Simulation summary

Within DFT-r2SCAN, Sc2Pt9Sb (space group P4/mmm) is found to have a reflectance dip wavelength of 660 nm and a R_min at the reflectivity dip of 53 %.

Zn₂CoTa (space group P4mm) was studied in DFT-r2SCAN, where its reflectance dip wavelength equals 480 nm and its R_min at the reflectivity dip equals 43 %.

Within DFT-r2SCAN, Sn₃La₅Cl (space group P6₃/mcm) is found to have a reflectance dip wavelength of 630 nm and a R_min at the reflectivity dip of 43 %.

Pu₂AsS (space group R3̄m) was studied in DFT-r2SCAN, where its reflectance dip wavelength equals 600 nm and its R_min at the reflectivity dip equals 31 %.

NiCuO₂ (space group P6₃/mmc) was studied in r2SCAN+U, where its reflectance dip wavelength equals 480 nm and its R_min at the reflectivity dip equals 7 %.

CsCl-type ErSb was studied in r2SCAN+rVV10, where its reflectance dip wavelength equals 640 nm and its R_min at the reflectivity dip equals 25 %.

SrRh2GeAs (space group I4mm) was studied in DFT-r2SCAN, where its reflectance dip wavelength equals 420 nm and its R_min at the reflectivity dip equals 38 %.

Within DFT-r2SCAN, SmCuSb2 (space group P4/nmm) is found to have a reflectance dip wavelength of 480 nm and a R_min at the reflectivity dip of 46 %.